Simulation summary

compound, case, theory, remark, result
pristine Ru(0001), "reaction C7H18NSi* → CH2* + C6H16NSi* at a full inhibitor layer of (diethylamino)trimethylsilane (bound by SiMe3(NEt2) → SiC7H18N* + ½ H2; 1.9 per nm²), 1.57 nm² cell", RPBE//r²SCAN+rVV10, r2SCAN+rVV10 missed its lab check on layers' densities and losses; the products may lie far above their lowest places, reaction energy before product desorption 0.37 eV
O-terminated TiN(111) with 1 ML O on the sites of the next N layer and H on 1/3 of the O atoms, "reaction C5H13O3Si* + H2 → C5H14O3Si + H* at a full inhibitor layer of trimethoxy(propyl)silane (bound by Si(nPr)(OMe)3 + H* → SiC5H13O2* + CH4O; 1.8 per nm²), 1.62 nm² cell, gas at 10 Pa", transition-state theory on r²SCAN+rVV10, this method missed its lab check on layers' densities and losses, "log10 of the net rate per site in s⁻¹ at 150 °C, for this reaction in the absence of competing ones -26.8; log10 of the net rate per site in s⁻¹ at 250 °C, for this reaction in the absence of competing ones -21.2; log10 of the net rate per site in s⁻¹ at 350 °C, for this reaction in the absence of competing ones -17.3; log10 of the net rate per site in s⁻¹ at 450 °C, for this reaction in the absence of competing ones -14.6"
pristine Mo(110), "MoF6 adsorbed on a full inhibitor layer of trimethoxy(propyl)silane (bound by Si(nPr)(OMe)3 → SiC5H13O2* + CH2O* + ½ H2; 2.0 per nm²), 1.54 nm² cell", rev-vdW-DF2//r²SCAN+rVV10, "not checked against measurements; it binds more strongly between the inhibitors; the adsorbed precursor is ionized, so this holds only at about one per cell", "molecular adsorption energy, E(surface + molecule) − E(surface) − E(molecule) -1.72 eV"
bare Si-Co-Si-terminated CoSi₂(111) surface, "HfCl4 adsorbed on a full inhibitor layer of aniline (bound by aniline → C6H6N* + H*; 3.6 per nm²), less one molecule per cell,, 1.10 nm² cell, gas at 10 Pa", transition-state theory on optB88-vdW//r²SCAN+rVV10, not checked against measurements; with estimated vibrations, "log10 of the equilibrium site occupancy (fraction of sites) by the intact molecule at 250 °C, neglecting reactions -2.5"
α-cristobalite SiO2(101) with 4.9 OCH3 per nm², "reaction HfCl4 → HfCl3* + Cl* (opening one of the surface's Si-O bonds), 1.63 nm² cell", r²SCAN+rVV10, -, q_Bader of the reacting Si atom at the transition state 3.26 e; q_Bader of the reacting O atom at the transition state -1.52 e; q_Bader of the reacting Hf atom at the transition state 2.56 e; q_Bader of the reacting Cl atom at the transition state -0.77 e
a-Ta₂O₅ with a surface OH coverage of 4.7 per nm², "reaction MoCp2H2 → MoH(C5H5)2* + H* (MoCp2H2 = bis(cyclopentadienyl)dihydridomolybdenum), 1.27 nm² cell, gas at 10 Pa", transition-state theory on ωB97M-V//r²SCAN+rVV10, r2SCAN+rVV10 missed its lab check on sticking probabilities; one patch of a glass that a learned potential made; the slab has a lower form; with estimated vibrations, base-10 logarithm of the unimolecular rate constant from the adsorbed state in s⁻¹ at 250 °C -5.0
Si(100)-(2×1) surface with one OH and one H per dimer and all OH groups aligned on one side of the row, "reaction O-H* + Hf(MeCp)2Me(OMe) → O-Hf(MeCp)2Me* + MeOH (Hf(MeCp)2Me(OMe) = methoxo(methyl)bis(methylcyclopentadienyl)hafnium), 1.18 nm² cell, gas at 10 Pa", transition-state theory on rev-vdW-DF2//r²SCAN+rVV10, not checked against measurements, "E_a for desorption of the gaseous product (Arrhenius, 250 °C) 0.57 eV; lg(k_des/s⁻¹) for gaseous product desorption, T = 250 °C 11.6"
bare a-HfO₂, "tricarbonyl(2,3-dimethylbutadiene)ruthenium adsorbed, 1.19 nm² cell, gas at 10 Pa", transition-state theory on optB88-vdW//r²SCAN+rVV10, not checked against measurements; one patch of a glass that a learned potential made, "log10 of the equilibrium site occupancy (fraction of sites) by the intact molecule at 250 °C, neglecting reactions -3.1"